Formula  Symmetry  System  Method  Result  lab value
ordered Ga1.5Al0.5O3  R3  +2% biaxial strain in the (0001) plane  DFT (PBE)  conduction-band effective mass 0.24 m0  -
ordered Ag2S0.5Se0.5  Amm2  -  DFT (PBE)  K_0 24 GPa  -
nantokite (CuCl)  -  +4.5% uniaxial strain along [110]  GW (G0W0@PBE)  computed bandgap 1.40 eV  unstrained CuCl (zincblende, F-43m): band gap 3.4 eV
TaNbO5  Pmm2  +2% biaxial strain in the (001) plane, other dimensions held  SevenNet-l3i5+D3(BJ) (machine-learned potential)  total energy per atom referenced to zero strain 12.51 meV/atom; average in-plane normal stress (+ tensile, − compressive) 7.269 GPa  -